DFT results

PET-OMAD-S (machine-learned potential) run on monoclinic ZnPb3Sn2Te6 (C2/m) finished: formation energy = -0.29 eV/atom
HSE run on tetragonal NiCu2Al (I4/mmm) finished: calculated band gap = 0.00 eV
GGA-PBEsol run on K2Na2Cu4Te3Se (Cm) (remark: doubtful: the gap is so narrow that the bands may be inverted) finished: mean electron effective mass = 0.07 m_e
r²SCAN run on tetragonal Al5As4Sb (I-4m2) finished: formation energy = -0.54 eV/atom
HSE run on tetragonal WRuIr2 (I-4m2), in the unit cell of WRuNi2 (remark: without LO-TO splitting) finished: highest zone-center phonon frequency = 252 cm-1
r²SCAN run on rhombohedral In4Al3Sb3As4 (R3m) finished: shear modulus (Hill average) = 29.20 GPa, Young's modulus (Hill average) = 74.53 GPa, elastic constant C11 = 98.11 GPa, elastic constant C12 = 35.52 GPa, elastic constant C13 = 30.30 GPa, elastic constant C33 = 111.3 GPa
r²SCAN50 run on FeOCl-type HfNCl finished: calculated band gap = 6.07 eV; vs lab value: HfNCl (β, R-3m): band gap 3.5 eV (indirect, approximate)
WC run on tetragonal V3Mo2Pd (P4/mmm) finished: density of states within about 0.2 eV of the Fermi level = 1.072 states/eV per atom
vdW-DF2 run on monoclinic Ge2BiGaTe5 (Cm) finished: hole mass (harmonic mean over directions) = 0.328 m_e
r²SCAN run on cubic Ta6AgSn (Pm-3) (remark: doubtful: the average over energy may be far from the value at the Fermi level itself, and can even change the other way) finished: density of states within about 0.2 eV of the Fermi level = 1.345 states/eV per atom
r²SCAN+D3(BJ) run on ZrNbGe2Sb2 (P4mm) finished: density of states within about 0.2 eV of the Fermi level = 0.275 states/eV per atom
r²SCAN+D3(BJ) run on CdI2-type SnSe2, uniaxial strain ε = +3% along [11-20] finished: mean transverse strain = -0.910 %